DFT results

With r²SCAN, we obtain for MgSO4·H2O (space group C2/c, monoclinic) a H 1s orbital occupancy per atom of 0.4, a centroid of the occupied H 1s PDOS (E_VBM = 0) of -7.34 eV, a S 3p orbital occupancy per atom of 1.2, a centroid of the occupied S 3p PDOS (E_VBM = 0) of -6.11 eV, an O 2p orbital occupancy per atom of 5.0 and a centroid of the occupied O 2p PDOS (E_VBM = 0) of -3.16 eV.